platinum diselenide (R-3m), atomically thin sheet, 1-layer-thick film by rev-vdW-DF2 => IP 5.9 eV
O4 Sc1 Y1(010) surface (Cm), film 7.1 angstroms in thickness by HISS => IP 5.9 eV
Cd1 Cl4 K2(100) surface (C2/m), film 17.2 angstroms in thickness by LDA => IP 6.3 eV
ordered WSe0.5Te1.5 (Pmc21), atomically thin sheet, 2-layer-thick film by rVV10 (remark: doubtful) => IP 4.5 eV
AlHfNbO6 (P42nm), (100) surface, 9.3 Å film by rMS-RPBEl => IP 7.5 eV
Bi1 Ga2 O8 Sb1(010) surface (Cmmm), film 10.0 angstroms in thickness by PBEsol => IP 7.6 eV
plutonium trichloride(0001) surface (P63/m), film 8.3 angstroms in thickness by PBEsol+U+SOC => IP 6.9 eV
Ba2 Ge6 Sr1(100) surface (Immm), film 4.7 angstroms in thickness by HSE06 (remark: doubtful: this k-mesh is coarse for a metal) => IP 3.0 eV
HfTe5, sheet by HSE06 (remark: doubtful) => IP 5.1 eV
ordered CdSe0.2Te0.8(010) surface (Imm2), film 11.3 angstroms in thickness by PBEsol+D3 => IP 5.2 eV
potassium tetrachloroaurate(III) (P21/c), (001) facet, film 18.1 angstroms in thickness by HSE03 => IP 7.3 eV
Al2 Ga3 P3 Sb2(100) surface (Imm2), film 8.1 angstroms in thickness by optPBE-vdW => IP 5.3 eV
zircon lutetium orthovanadate(100) surface, film 7.0 angstroms in thickness by PBEsol => IP 7.4 eV
Al2 N1 P1(11-20) surface (R3m), film 8.7 angstroms in thickness by LAK => IP 5.3 eV
As2 Hg1(11-20) surface (P-3m1), film 7.4 angstroms in thickness by PBEsol => IP 4.7 eV
KNaPdS2 (Cmc21), (010) surface, 11.0 Å film by r²SCAN => IP 3.7 eV
ordered NaCl0.8Br0.2(010) surface (C2/m), film 8.0 angstroms in thickness by r²SCAN => IP 6.4 eV
ordered GaP0.2Sb0.8(100) surface (Imm2), film 6.3 angstroms in thickness by LDA => IP 5.0 eV
Cu1 Hg1 In1 Te3(010) surface (Cm), film 11.1 angstroms in thickness by PBEsol => IP 4.7 eV
Ag1 Bi1 Sr2(110) surface (Fm-3m), film 11.2 angstroms in thickness by r²SCAN => IP 3.0 eV
O3 Os1 Sr1(001) surface (C2/m), film 4.1 angstroms in thickness by LDA => IP 4.0 eV
KTlCl2 (Fm-3m), (110) surface, 8.0 Å film by HSE06 => IP 6.3 eV
B1 holmium antimonide(110) surface, film 4.3 angstroms in thickness by PBEsol => IP 4.2 eV
KPbP (P63mc), (11-20) surface, 4.1 Å film by HISS => IP 3.6 eV